Simulation summary

PBE0-D3(BJ)//ωB97X-D3(BJ) run on gas-phase dissociation TiEt → Ti + C2H5 (remark: not checked against measurements; a ground state's spin is unsure) finished: BDE(0 K) = 2.20 eV
ωB97M-V//ωB97X-D3(BJ) run on dissociation of gaseous MoCl3(NH2) into MoCl3 and NH2 (remark: not checked against measurements) finished: BDE(0 K) = 3.01 eV
ωB97M-V//ωB97X-D3(BJ) run on gas-phase dissociation Sc(vinyl)Cl2 → ScCl2 + C2H3 (remark: not checked against measurements; unsure, as CCSD(T) disagrees) finished: BDE(0 K) = 3.51 eV
B2GP-PLYP-D3(BJ)//ωB97X-D3(BJ) run on gas-phase dissociation BCpCl2 → BCl2 + Cp (remark: not checked against measurements) finished: BDE(0 K) = 3.65 eV
ωB97M-V//ωB97X-D3(BJ) run on gas-phase bond fission of PtBr(CO)2 yielding Pt(CO)2 + Br (remark: not checked against measurements) finished: BDE(0 K) = 1.61 eV
r²SCAN-D4//ωB97X-D3(BJ) run on gas-phase bond fission of ReBr5 yielding ReBr4 + Br (remark: not checked against measurements) finished: BDE(0 K) = 2.27 eV
PBE0-D3(BJ)//ωB97X-D3(BJ) run on the gas-phase dissociation CHFI → CHF + I (remark: not checked against measurements) finished: BDE(0 K) = 2.46 eV
ωB97M-V//ωB97X-D3(BJ) run on gas-phase dissociation W(iPr)Cl5 → WCl5 + iPr (remark: not checked against measurements) finished: BDE(0 K) = 0.69 eV